According to r2SCAN+rVV10, Ti3V2Ge3 [P63/mcm, No. 193] (no spin) has a V/N of 14.9 Å³ per atom.

According to the study of doping limits (r2SCAN+rVV10, against HSE06's band edges), MoSeS [P-3m1] has a p-type Fermi-level pinning energy above the valence-band maximum of -0.99 eV.

According to HSE06, LaSc11Al12N24 [Pm] has a calculated energy band gap of 3.84 eV.

According to RPBE, YCoGa5 [P4/mmm] (remark: +0.43 eV on another face) has a RPBE adsorption energy difference ΔE_H − ΔE_OH of 0.99 eV.

At the r2SCAN+rVV10 level, Cu at an interstitial site (Cu(i)) in Ba2TmInSe5 [Cmc21, No. 36] (remark: 4f moments left out) shows a binding energy of a single interstitial Cu atom of -1.48 eV, a volume change on inserting one Cu atom of 15.9 Å3 and a difference in total cell magnetic moment (with minus without one interstitial Cu atom) of 0.00 μB.

At the QSGW with the vertex level, In2SeS2 [I41md, No. 109] shows a vertex-corrected QSGW band gap of 3.43 eV and a lowest direct QP bandgap (QSGW incl. vertex correction) of 3.43 eV.

According to r²SCAN, the (10-10) face of Hf3Ta2Ge3 [P63/mcm, No. 193] has an electron work function of 4.71 eV.

At the the study of doping limits (r2SCAN+rVV10, against HSE06's band edges) level, Rb2Cu2SnTe4 [Ibam, No. 72] shows a p-type Fermi-level pinning energy above the valence-band maximum of 0.05 eV, an upper limit of the Fermi level under n-type doping, measured down from the CBM of 0.36 eV and a lower of the n-type and p-type doping limits of 0.05 eV.

According to r²SCAN, Fe3Co4Ge2 [P-3m1, No. 164] has a maximum atomic magnetic moment μ_max of 3.09 μB, a μ0M of 1.58 T, a spin polarization ratio at the Fermi energy (absolute value) of 45 % and a lowest energy among non-FM spin configurations, referenced to FM of 69 meV per magnetic atom.

According to r2SCAN+rVV10, the (110) surface of Rb2HgSnTe4 [I-42m] (remark: may be polar) has a surface energy γ of 0.63 J/m^2.

According to r2SCAN, against HSE06's band edges, Cl at an interstitial site (Cl(i)) in sinoite (disilicon dinitride oxide) has a donor energy level below the bottom of the conduction band of 5.24 eV, a distance of the deepest charge transition level from the closer band edge of 2.01 eV and an acceptor energy level EA measured from the top of the valence band of 2.01 eV.

At the r²SCAN level, a neutral vacancy on the O sublattice (V(O)) in Sr3LaMn2O8 [Amm2, No. 38] (O-rich) shows a formation energy of 3.97 eV.

At the r2SCANh level, MgZn31O16S16 [C2] shows a crystallographic density Dx of 4.81 g cm⁻³ and an energy above the convex hull of competing phases of 82 meV/atom.

At the r2SCAN+rVV10 level, Mg3(BO3)F3 [P63/m] shows a total magnetic moment per atom of 0.00 μ_B/atom.

According to r2SCANh, wurtzite-kesterite Ag2ZnSiS4 has a V/N of 20.9 Å³ per atom.

According to r2SCAN+rVV10, the (001) face of YIrCu [Imma, No. 74] has an electron work function of 3.55 eV.

According to r²SCAN, cubic molybdenum monocarbide [Fm-3m, No. 225] (no spin) has a V/N of 10.4 Å³ per atom.

At the r2SCAN+rVV10 level, Er2TeS2 [Immm, No. 71] shows an E_form of -2.15 eV atom⁻¹.

At the r2SCAN+rVV10 level, Cd2MnTe3 [P3m1] shows a crystallographic density Dx of 5.50 g cm⁻³, an energy above the convex hull of competing phases of 15 meV/atom and a cohesive energy Ec of 2.79 eV atom⁻¹.

According to r²SCAN, the (111) face of BaBi2Ta2O9 (barium bismuth tantalate) [Cmc21, No. 36] has a surface energy γ of 0.94 J/m^2.

According to r²SCAN, the (102) face of TiMoPd6 [Pmm2, No. 25] has a surface energy γ of 2.00 J/m^2.

According to r2SCAN+rVV10, MgZnSnO4 [Imma, No. 74] has a compression modulus of 159 GPa.

According to the study of a defect in HSE06 (with r2SCAN+rVV10's lattice and size correction), Li at an interstitial site (Li(i)) in MgZn2Te3 [Cc, No. 9] has a donor ionisation energy EC − ED calculated with HSE06 of 0.30 eV, an EA − E_VBM of the defect (HSE06) of 2.29 eV and a HSE06 trap depth of the deepest defect level, relative to the nearest band edge of 0.30 eV.

At the r²SCAN level, the (131) face of La3ZnO6 [Cmc21, No. 36] shows a surface energy γ of 0.77 J/m^2.

According to r²SCAN, Ba2SrAl3N5 [P-1, No. 2] (no spin) has a crystallographic density Dx of 4.96 g cm⁻³ and a cohesive energy Ec of 4.92 eV atom⁻¹.

According to r²SCAN, the (211) face of Ti2MnOs [Fm-3m, No. 225] has a surface energy γ of 2.61 J/m^2.

According to r²SCAN, the (100) surface of Sc2NiGe [P21/m] (no spin) has a surface energy γ of 1.12 J/m^2.

At the RPBE level, the (0001) surface of CaLaNi2Ge2 [P-3m1] shows a RPBE adsorption energy of N of -0.43 eV.

According to DD-RSH-CAM with r2SCAN's spin-orbit coupling, Tl3Sb2Cl9 [Pnma, No. 62] has a calculated energy band gap of 3.86 eV.

According to r²SCAN, TaMo7 [Immm] has a V/N of 15.9 Å³ per atom.

According to r2SCAN+rVV10, Zr3Sb [I-4, No. 82] has an E_form of -0.59 eV atom⁻¹.

At the r2SCAN+rVV10 level, MgB [R-3m, No. 166] shows an elongation of the Wulff shape of 1, an ECS flatness of 1.48, a dominant facet family's share of the equilibrium crystal shape (ECS) area of 31 %, an area-weighted mean surface energy from the Wulff construction of 1.46 J/m^2, an energy of formation of a 5 nm nanocrystal of 0.022 eV atom⁻¹ and a sphericity of the Wulff shape of 0.93.